the reaction Si2H6* → 2 SiH3* on Mo(321) precovered with 6.3 I per nm², 1.11 nm² cell by RPBE//rev-vdW-DF2 (remark: not checked against measurements; the layer rearranges into a higher form than its reference, and a lower one may exist; an adsorbate has partly split; an adsorbed state may be short-lived; it may split as it lands) -> reaction energy relative to isolated adsorbed species, without coadsorbate interactions -1.45 eV
GaAs(110) surface carrying 3.0 adsorbed hydrogen atoms per nm², with no adsorbates beforehand, reaction H(g) → H(surface), periodic surface cell, 1.35 nm² in area by rev-vdW-DF2//r2SCAN+rVV10 (remark: r2SCAN+rVV10 missed its lab check on metals) -> mean differential reaction energy over the range from zero to this coverage -2.46 eV
Pca21 HfO2 with S replacing 1.56% of the anions, Hf32O63S cell relaxed to zero stress, spatially uniform P reversal passing through the tetragonal configuration by r2SCAN+rVV10 (remark: the tetragonal structure is no minimum here, so the path may pass by others) -> mean anion–cation relative displacement 0.600 Å, path-averaged effective charge of an anion -1.94 e
corundum (alumina), Ca–Y defect pair (Ca(Al)–Y(Al)), charge 0, spin 1/2, about C1 symmetry, nucleus: Al with 6 O at 1.81 to 1.98 Å, 1.96 Å from the atom with the most spin by DFT-HSE06 (remark: the isotropic part lacks core polarization) -> ²⁷Al Fermi contact coupling A_iso -16.8 MHz, ²⁷Al dipolar hyperfine coupling b (A∥ = a_iso + 2b) -0.52 MHz
cyclo[CH2CH2CH2CH2CH2CH2CHCH]* + * → cyclo[CH2CH2CH2CHCH2CH2CHCH]* + H* over Pt(111) by r2SCAN+rVV10//rev-vdW-DF2 (remark: the same calculation in rev-vdW-DF2 missed its lab check) -> activation energy (Ea) relative to the adsorbed reactant state 0.86 eV, apparent activation energy relative to the gas-phase reactant -1.31 eV
Ta2AlC in P6_3/mmc, #194, Mo replacing Al by optB86b-vdW on r2SCAN geometries (remark: not checked against measurements) -> heat of solution of molybdenum (references: bulk Mo and bulk Al) 1.23 eV
Al(N(CH3)2)2Cp/Ni2Al3(10-11) (Al-terminated) by rev-vdW-DF2 (remark: an adsorbate's ring lies on the surface, and has nearly left its metal) -> shortest bond from adsorbate Al to surface Al 2.53 Å, nearest surface Al distance from adsorbate N 2.07 Å, nearest surface Al distance from adsorbate C 2.11 Å, Al-N bond length of the adsorbed species 1.98 Å, longest intra-adsorbate C-N bond length 1.49 Å, Al-C bond length of the adsorbed species 2.04 Å
(111) CaF2, reaction Ca* + 2 F* + TMEDA(g) → Ca vacancy + CaF2(TMEDA)(g) (TMEDA = tetramethylethylenediamine) at a top Ca atom (originally bonded to 7 F), periodic surface cell, 1.52 nm² in area by ωB97M-V//r2SCAN+rVV10 (remark: not checked against measurements) -> total reaction energy per atom removed 4.89 eV